Computed values

crystal, system, functional, minimum Hirshfeld-partitioned net spin population of an NH₂ ligand, highest Hirshfeld spin population ρ_spin on a single NH₂ ligand
gaseous GeF(NH2)2, name: diamidofluorogermanium, ωB97X-D3(BJ), 0.11, 0.18
gaseous SnCl(NH2)3⁻, "doublet, anion of: triamidochlorotin", ωB97X-D3(BJ), 0.04, 0.20
gaseous GaCl(NH2)2⁺, "doublet, cation of: diamidochlorogallium", ωB97X-D3(BJ), 0.04, 0.93